Calculated properties

Within DFT (PBEsol), trigonal ordered Ga0.75Al0.25P in P3m1, trigonal (+1% uniaxial deformation along [0001]) is found to have a calculated minimum vertical band gap of 1.498 eV. rhombohedral ordered Cd0.5Zn0.5Te in R3m, rhombohedral (-4.5% (0001) biaxial strain) was studied in HSE06@PBE, where its calculated minimum vertical band gap equals 1.450 eV. Within revPBE+D3(BJ), orthorhombic GeF2 in Pnma, orthorhombic (+0.75% (001) biaxial strain) is found to have a calculated minimum vertical band gap of 4.423 eV. Within HSE06@PBE, tetragonal rutile SnO2 (+0.8% (001) biaxial strain) is found to have a calculated minimum vertical band gap of 2.768 eV. Experiment gives unstrained SnO2 (rutile, P42/mnm) a band gap of 3.5 eV.